Computed values

Formula  Space group  Case  Functional  Result
Si2GeSn  P3m1  +1.5% uniaxial strain along [11-20]  PBE  cell volume per atom 25.2 A^3/atom
Ta₃Mo  P4/mmm  -2.25% (001) biaxial strain  EAM (force field)  elastic strain energy 13.15 meV per atom; average in-plane stress (tensile positive) -5.308 GPa